Simulation summary

* PdGeS₄ (P2/m, No. 10), at 2 GPa: vdW-DF-C09 lowest zone-centre optic mode frequency (negative when imaginary) 117.5 1/cm
* TiNiCuAl (F-43m, No. 216), -0.5% biaxial strain in the (001) plane: MACE-MPA-0 (machine-learned potential) lowest zone-centre optic mode frequency (negative when imaginary) 118.8 1/cm
* CdSnSe₂ (P4/mmm, No. 123): DFT (r2SCAN) lowest zone-centre optic mode frequency (negative when imaginary) 37.77 1/cm
* SnPbGe₃Si₃ (Pm, No. 6): DFT (r2SCAN) lowest zone-centre optic mode frequency (negative when imaginary) 42.78 1/cm
* SrInSn (P6₃mc, No. 186): DFT (r2SCAN) lowest zone-centre optic mode frequency (negative when imaginary) 49.40 1/cm
* Pt₃TeS₅ (Cm, No. 8), +1.5% uniaxial strain along [010]: rVV10 lowest zone-centre optic mode frequency (negative when imaginary) 56.38 1/cm
* YAu₂Si₂ (I4/mmm, No. 139): DFT-PBEsol lowest zone-centre optic mode frequency (negative when imaginary) 54.34 1/cm
* ordered Cs₀.₅K₀.₅InPb (P4mm, No. 99), +3.38% shear strain between [100] and [001]: DFT-PBEsol lowest zone-centre optic mode frequency (negative when imaginary) 29.07 1/cm
* Sr3CaO4 (Cmmm): rigid-ion Morse (force field) lowest zone-centre optic mode frequency (negative when imaginary) 100.6 1/cm
* ordered RbCd₀.₅Zn₀.₅P (P-6m2, No. 187): PET-MAD-S 1.6+D3(BJ) (machine-learned potential) lowest zone-centre optic mode frequency (negative when imaginary) 53.66 1/cm
* MnCuGa (P63/mmc): PET-OMat-S (machine-learned potential) lowest zone-centre optic mode frequency (negative when imaginary) 60.34 1/cm
* BaCaAg2As2 (P-3m1), +2% biaxial strain in the (11-20) plane, other dimensions held: DFT (r2SCAN) lowest zone-centre optic mode frequency (negative when imaginary) 45.62 1/cm
* ordered Cd₀.₂₅Hg₀.₇₅Te (I-42m, No. 121), at 2 GPa: Stillinger-Weber (force field) lowest zone-centre optic mode frequency (negative when imaginary) 56.46 1/cm
* TaAgPtZn (I-4m2, No. 119): DFT-PBEsol lowest zone-centre optic mode frequency (negative when imaginary) 107.3 1/cm
* MgRh₅ (R32, No. 155), at 3 GPa: PET-OMAD-S (machine-learned potential) lowest zone-centre optic mode frequency (negative when imaginary) 121.7 1/cm
* Nb₂VMn₃ (P4/mmm, No. 123), +3% biaxial strain in the (110) plane: DFT (r2SCAN) lowest zone-centre optic mode frequency (negative when imaginary) 94.45 1/cm